Computed values

When the (001) surface of Fe6CoPd5 intermetallic [Immm] (film 5.6 angstroms in thickness) is calculated with DFT-PBEsol, the average nearest-neighbor distance is 2.502 Å, the vertical distance between the film's topmost and bottommost nuclei is 3.822 Å and the minimum distance between any two atoms is 2.403 Å. We ran DFT-r2SCAN on the (100) surface of cobalt gallium germanide Co3Ga2Ge2 [Immm] (film 9.7 angstroms in thickness) and found that its electron work function is 4.77 eV. We ran optB88-vdW on the lanthanum iridium oxide LaIr2O6 [P-31m] and found that its DOS near EF (about ±0.4 eV) is 0.736 states/eV per atom, its spin polarization ratio near the Fermi energy is -10.06 % and its largest atomic spin magnetic moment is 0.572 μB. We ran HSE12 on the (001) surface of Zr3CoGe2 [Pnma] (5.2 Å film) and found that its calculated Eg is 0.00 eV. We ran DFT-r2SCAN on the (100) surface of zirconium titanium nitride Zr2TiN [Immm] (film 9.9 angstroms in thickness) and found that its DOS near EF (about ±0.2 eV) is 0.827 states/eV per atom. When the (010) surface of Ti2Nb2In [C2/m] (11.1 Å film) is calculated with DFT-PBEsol, the DOS near EF (about ±0.2 eV) is 1.258 states/eV per atom. We ran PET-OMAD-S (machine-learned potential) on the yttrium iridium germanide Y2IrGe [P21/m] (remark: without LO-TO splitting) and found that its highest-frequency Γ mode without LO–TO splitting is 202 cm^-1. We ran DFT-PBEsol on Pd5AgZn4 intermetallic [P4/mmm] and found that its B0 is 164 GPa.